{"compound": "beta-Si3N4", "space_group": "P63/m", "system": "substitutional Tc impurity at the Si site (Tc_Si), charge +2, spin 1/2, about Cs symmetry, nucleus: Tc with 4 N at 1.82 to 1.85 Å, part of the defect and with the most spin", "method": "HSE", "remark": "transition-metal guests' couplings missed their lab check; the orbital term is left out, and may be large", "isotropic ⁹⁹Tc hyperfine coupling a [MHz]": -256, "technetium-99 anisotropic hyperfine coupling b (A∥ = a + 2b) [MHz]": 107}
{"compound": "aluminum nitride (AlN)", "system": "substitutional Tc impurity at the Al site (Tc_Al), charge -2, spin 2, about Cs symmetry, nucleus: Tc with 4 N at 2.13 to 2.28 Å, part of the defect and with the most spin", "method": "DD-PBE0 on HSE06 geometries", "remark": "transition-metal guests' couplings missed their lab check; the orbital term is left out, and may be large", "isotropic ⁹⁹Tc hyperfine coupling a [MHz]": -136, "technetium-99 anisotropic hyperfine coupling b (A∥ = a + 2b) [MHz]": 26.5}